Within DFT (r2SCAN), RuInF<sub>6</sub> (space group R-3) is found to have a size of the Ru NMR quadrupolar coupling C<sub>Q</sub> of 229 MHz, a highest Ru NQR frequency of 68.6 MHz, a principal EFG component V<sub>zz</sub> at the F site of 14.3 ×10²¹ V/m² and a η<sub>Q</sub>(F) of 0.23.

Within DFT (r2SCAN), Ni4PdIn (space group F-43m) is found to have an interband ε<sub>2</sub> at 0.5 eV of 77, an interband ε<sub>2</sub> at 0.75 eV of 44, an interband ε<sub>2</sub> at 1 eV of 34, an interband ε<sub>2</sub> at 1.25 eV of 27, an interband ε<sub>2</sub> at 1.5 eV of 24 and an interband ε<sub>2</sub> at 2 eV of 17.